{"formula": "MoHf₃CN₃", "sg": "Pm3̄m", "xc": "DFT-r2SCAN", "crystallographic density D_x [g/cm^3]": 12.29, "average nearest-neighbour interatomic distance [Å]": 2.262, "unit-cell edge length a [Å]": 4.525, "⟨d⟩ from the Mo site to its 6 NNs [Å]": 2.262}
{"formula": "LaSi₂", "sg": "P6₃mc", "xc": "DFT-r2SCAN", "crystallographic density D_x [g/cm^3]": 4.651, "average nearest-neighbour interatomic distance [Å]": 2.599, "unit-cell edge length a [Å]": 3.991, "unit cell dimension c [Å]": 10.10, "⟨d⟩ from the La site to its 16 NNs [Å]": 3.547, "experiment": "LaSi2 (ThSi2 type, I41/amd): density 5.17 g/cm³"}
{"formula": "Ru₃Zr₅", "sg": "P4/mmm", "xc": "DFT-r2SCAN", "crystallographic density D_x [g/cm^3]": 8.473, "average nearest-neighbour interatomic distance [Å]": 2.827, "unit-cell edge length a [Å]": 3.279, "unit cell dimension c [Å]": 13.84, "d_avg (Zr site to first-shell neighbours) [Å]": 3.089}
{"formula": "Nb2VMo", "sg": "C2", "xc": "DFT-PBEsol", "crystallographic density D_x [g/cm^3]": 8.723, "average nearest-neighbour interatomic distance [Å]": 2.680, "mean V–neighbor distance (8 nearest neighbors) [Å]": 2.730, "mean Nb–neighbor distance (8 nearest neighbors) [Å]": 2.763}
{"formula": "InZnMo₄C₂", "sg": "P6̄m2", "xc": "DFT-r2SCAN", "crystallographic density D_x [g/cm^3]": 8.792, "average nearest-neighbour interatomic distance [Å]": 2.299, "unit-cell edge length a [Å]": 3.073, "unit cell dimension c [Å]": 13.58, "⟨d⟩ from the In site to its 12 NNs [Å]": 3.019}
{"formula": "Pt₂PdPbO₆", "sg": "Cmmm", "xc": "DFT-r2SCAN", "crystallographic density D_x [g/cm^3]": 10.65, "average nearest-neighbour interatomic distance [Å]": 2.062, "unit-cell edge length a [Å]": 7.359, "b [Å]": 10.55, "unit cell dimension c [Å]": 3.212, "⟨d⟩ from the Pb site to its 8 NNs [Å]": 2.540}
{"formula": "Rb4Br2IClF4", "sg": "Amm2", "xc": "DFT-r2SCAN", "crystallographic density D_x [g/cm^3]": 3.754, "average nearest-neighbour interatomic distance [Å]": 2.558, "unit-cell edge length a [Å]": 5.709, "b [Å]": 5.727, "unit cell dimension c [Å]": 20.02, "⟨d⟩ from the Rb site to its 5 NNs [Å]": 2.854}
{"formula": "Sn2Cd2SeTe3", "sg": "Pm", "xc": "DFT-r2SCAN", "crystallographic density D_x [g/cm^3]": 5.644, "average nearest-neighbour interatomic distance [Å]": 2.822, "unit-cell edge length a [Å]": 7.640, "b [Å]": 4.419, "unit cell dimension c [Å]": 8.443, "conventional-cell β [°]": 107.5}
{"formula": "Ba2RuRhSi2", "sg": "P-4m2", "xc": "DFT-PBEsol", "crystallographic density D_x [g/cm^3]": 5.695, "average nearest-neighbour interatomic distance [Å]": 2.695, "unit-cell edge length a [Å]": 4.188, "unit cell dimension c [Å]": 8.892, "⟨d⟩ from the Si site to its 4 NNs [Å]": 2.375}
{"formula": "Ga₃InP₂As₂", "sg": "P3m1", "xc": "DFT-r2SCAN", "crystallographic density D_x [g/cm^3]": 4.873, "average nearest-neighbour interatomic distance [Å]": 2.421, "unit-cell edge length a [Å]": 3.989, "unit cell dimension c [Å]": 13.25, "⟨d⟩ from the P site to its 4 NNs [Å]": 2.410}
{"formula": "NbTaCSe₂", "sg": "C2/m", "xc": "r²SCAN+D3(BJ)", "crystallographic density D_x [g/cm^3]": 8.518, "average nearest-neighbour interatomic distance [Å]": 2.384, "unit-cell edge length a [Å]": 18.22, "b [Å]": 3.319, "unit cell dimension c [Å]": 5.754, "conventional-cell β [°]": 95.95}
{"formula": "CaSnP2", "sg": "I-42d", "xc": "DFT-r2SCAN", "crystallographic density D_x [g/cm^3]": 3.401, "average nearest-neighbour interatomic distance [Å]": 2.593, "unit-cell edge length a [Å]": 6.826, "unit cell dimension c [Å]": 9.251, "⟨d⟩ from the P site to its 2 NNs [Å]": 2.499}
{"formula": "SnZnCu₂S₂Se₂", "sg": "Fmm2", "xc": "DFT-r2SCAN", "crystallographic density D_x [g/cm^3]": 5.173, "average nearest-neighbour interatomic distance [Å]": 2.352, "unit-cell edge length a [Å]": 7.794, "b [Å]": 7.878, "unit cell dimension c [Å]": 11.15, "⟨d⟩ from the Sn site to its 4 NNs [Å]": 2.513}
{"formula": "CuAg₃La₂", "sg": "Cm", "xc": "DFT-r2SCAN", "crystallographic density D_x [g/cm^3]": 7.902, "average nearest-neighbour interatomic distance [Å]": 2.857, "unit-cell edge length a [Å]": 10.79, "b [Å]": 4.736, "unit cell dimension c [Å]": 7.363, "conventional-cell β [°]": 132.0}
{"formula": "half-Heusler CuCdSb", "xc": "DFT-r2SCAN", "crystallographic density D_x [g/cm^3]": 7.870, "average nearest-neighbour interatomic distance [Å]": 2.732, "unit-cell edge length a [Å]": 6.310, "⟨d⟩ from the Cd site to its 4 NNs [Å]": 2.732, "experiment": "a = 6.262 Å (cubic fluorite-like)"}
{"formula": "KRbTe", "sg": "P4/nmm", "xc": "DFT-HSE06", "crystallographic density D_x [g/cm^3]": 3.105, "average nearest-neighbour interatomic distance [Å]": 3.530, "unit-cell edge length a [Å]": 5.435, "unit cell dimension c [Å]": 9.130, "⟨d⟩ from the K site to its 4 NNs [Å]": 3.481}
{"formula": "AuAg₂K₃Cl₆", "sg": "C2/m", "xc": "DFT-PBEsol", "crystallographic density D_x [g/cm^3]": 2.773, "average nearest-neighbour interatomic distance [Å]": 2.488, "unit-cell edge length a [Å]": 8.370, "b [Å]": 14.35, "unit cell dimension c [Å]": 7.851, "conventional-cell β [°]": 109.4}
{"formula": "AgCs", "sg": "Pm3̄m", "xc": "DFT-r2SCAN", "crystallographic density D_x [g/cm^3]": 4.578, "average nearest-neighbour interatomic distance [Å]": 3.842, "unit-cell edge length a [Å]": 4.437, "⟨d⟩ from the Ag site to its 8 NNs [Å]": 3.842}
{"formula": "Al₅N₂AsSb₂", "sg": "R3m", "xc": "DFT-r2SCAN", "crystallographic density D_x [g/cm^3]": 4.287, "average nearest-neighbour interatomic distance [Å]": 2.218, "unit-cell edge length a [Å]": 3.213, "unit cell dimension c [Å]": 62.55, "⟨d⟩ from the N site to its 4 NNs [Å]": 1.929}
{"formula": "Ta₂HfO₇", "sg": "Pa3̄", "xc": "DFT-r2SCAN", "crystallographic density D_x [g/cm^3]": 5.566, "average nearest-neighbour interatomic distance [Å]": 1.857, "unit-cell edge length a [Å]": 9.199, "⟨d⟩ from the Ta site to its 4 NNs [Å]": 1.845}
{"formula": "InCuNO", "sg": "Pmc2₁", "xc": "DFT-r2SCAN", "crystallographic density D_x [g/cm^3]": 6.428, "average nearest-neighbour interatomic distance [Å]": 1.999, "unit-cell edge length a [Å]": 3.269, "b [Å]": 5.891, "unit cell dimension c [Å]": 5.590, "⟨d⟩ from the Cu site to its 4 NNs [Å]": 2.009}
{"formula": "Ru₂YCaSi₂", "sg": "P4mm", "xc": "DFT-r2SCAN", "crystallographic density D_x [g/cm^3]": 5.495, "average nearest-neighbour interatomic distance [Å]": 2.601, "unit-cell edge length a [Å]": 4.238, "unit cell dimension c [Å]": 6.515, "⟨d⟩ from the Ca site to its 10 NNs [Å]": 3.115}
{"formula": "DyCuP2", "sg": "I-4m2", "xc": "DFT-PBEsol", "crystallographic density D_x [g/cm^3]": 7.012, "average nearest-neighbour interatomic distance [Å]": 2.408, "unit-cell edge length a [Å]": 3.822, "unit cell dimension c [Å]": 9.340, "⟨d⟩ from the Dy site to its 12 NNs [Å]": 2.953}
{"formula": "PtCoSi₄", "sg": "P4/mmm", "xc": "DFT-r2SCAN", "crystallographic density D_x [g/cm^3]": 7.196, "average nearest-neighbour interatomic distance [Å]": 2.343, "mean Co–neighbor distance (8 nearest neighbors) [Å]": 2.315, "mean Pt–neighbor distance (8 nearest neighbors) [Å]": 2.485}
{"formula": "MgGaZnTa", "sg": "I4̄m2", "xc": "DFT-r2SCAN", "crystallographic density D_x [g/cm^3]": 8.665, "average nearest-neighbour interatomic distance [Å]": 2.834, "unit-cell edge length a [Å]": 4.062, "unit cell dimension c [Å]": 7.906, "⟨d⟩ from the Mg site to its 12 NNs [Å]": 2.847}
{"formula": "Li₂KCs₃P₂", "sg": "Pm", "xc": "DFT-r2SCAN", "crystallographic density D_x [g/cm^3]": 3.158, "average nearest-neighbour interatomic distance [Å]": 3.001, "unit-cell edge length a [Å]": 6.397, "b [Å]": 6.225, "unit cell dimension c [Å]": 7.112, "conventional-cell β [°]": 107.5}
{"formula": "VKBr₄Cl₂", "sg": "I4̄m2", "xc": "DFT-r2SCAN", "crystallographic density D_x [g/cm^3]": 3.183, "average nearest-neighbour interatomic distance [Å]": 2.497, "unit-cell edge length a [Å]": 7.880, "unit cell dimension c [Å]": 8.076, "mean nearest-neighbour (NN) separation for chlorine [Å]": 2.223, "mean nearest-neighbour (NN) separation for bromine [Å]": 2.463}
{"formula": "RbNiBiF6", "sg": "P3", "xc": "DFT-HSE06", "crystallographic density D_x [g/cm^3]": 4.639, "average nearest-neighbour interatomic distance [Å]": 2.132, "unit-cell edge length a [Å]": 5.748, "unit cell dimension c [Å]": 5.844, "⟨d⟩ from the Bi site to its 6 NNs [Å]": 2.266}
{"formula": "IrAuSn4", "sg": "P4/mmm", "xc": "DFT-r2SCAN", "crystallographic density D_x [g/cm^3]": 10.32, "average nearest-neighbour interatomic distance [Å]": 2.795, "unit-cell edge length a [Å]": 4.592, "unit cell dimension c [Å]": 6.589, "⟨d⟩ from the Ir site to its 8 NNs [Å]": 2.779}
{"formula": "Ta₂AlLuO₈", "sg": "Imm2", "xc": "DFT-HSE06", "crystallographic density D_x [g/cm^3]": 8.271, "average nearest-neighbour interatomic distance [Å]": 1.967, "unit-cell edge length a [Å]": 6.626, "b [Å]": 6.727, "unit cell dimension c [Å]": 6.232, "⟨d⟩ from the Lu site to its 6 NNs [Å]": 2.170}
{"formula": "GaKMg₂S₄", "sg": "I4̄2m", "xc": "DFT-r2SCAN", "crystallographic density D_x [g/cm^3]": 2.554, "average nearest-neighbour interatomic distance [Å]": 2.421, "unit-cell edge length a [Å]": 6.477, "unit cell dimension c [Å]": 8.854, "⟨d⟩ from the K site to its 4 NNs [Å]": 3.018}
{"formula": "Pd2AgSn", "sg": "P4/mmm", "xc": "DFT-r2SCAN", "crystallographic density D_x [g/cm^3]": 10.73, "unit-cell edge length a [Å]": 3.361, "unit cell dimension c [Å]": 6.023, "⟨d⟩ from the Pd site to its 10 NNs [Å]": 2.853}